With r2SCAN meta-GGA, we obtain for Cu2ThSi2 (space group I4/mmm, #139) (remark: metallic, and in good metals electrons carry most of the heat) a κe (Wiedemann–Franz, 300 K) of 29 W/mK, a ratio of bulk modulus to shear modulus of 1.74, a longitudinal wave velocity of 5.40 km/s, a transverse sound velocity of 3.08 km/s, an average sound velocity of 3.42 km/s, a θD of 400 K and a glass limit of κ_lat of 0.99 W/mK.
With r2SCAN meta-GGA, we obtain for YMgRh2 (space group P4/mmm) an unscreened free-carrier plasma energy ħω_p of 5.14 eV, a lowest unscreened intraband plasma energy over electric-field directions of 4.59 eV, a lowest plasmon frequency of 12.56 eV, a −ε′/ε″ (633 nm) of 0.21, an opaque-surface solar absorptance α_sol of 42 % and a luminous transmittance T_lum for a 10 nm thin film of 28 %.